Simulation summary

crystal; space group; system; method; remark; top zone-centre optical mode [cm⁻¹]
B4 MgSe; -; -; PBEsol+D3(BJ)+SOC; without LO-TO splitting; 301
RbBC; P6_3/mmc; -; vdW-DF3-opt1; without LO-TO splitting; 799
TaMn2; I4/mmm; -; HSE12+SOC; without LO-TO splitting; 366
Ba2IrCu; R3m; at 1 GPa; DFT-PBEsol; without LO-TO splitting; 204
InB4N5; Imm2; -; SevenNet-0 (machine-learned potential); without LO-TO splitting; 1084
HfZrTiSe6; P312; P = 1.5 GPa; r2SCAN+D3(BJ); without LO-TO splitting; 267
AcLaTl2Se2S2; P2/m; +2.25% shear strain between [010] and [100]; DFT-r2SCAN; without LO-TO splitting; 226
BaGeS2; Pm; -; DFT-PBEsol; without LO-TO splitting; 344
BaSrCu2Zn2; P-3m1; -; DFT-HSE06; without LO-TO splitting; 132
Ag5Zn; Pmmm; -; DFT (LDA); without LO-TO splitting; 204
SrAg3Ga; I4mm; -; DFT-HSE06; without LO-TO splitting; 184
CaIrSn; P4/nmm; (001) plane strained biaxially by +1.5%; PET-OMat-S (machine-learned potential); without LO-TO splitting; 206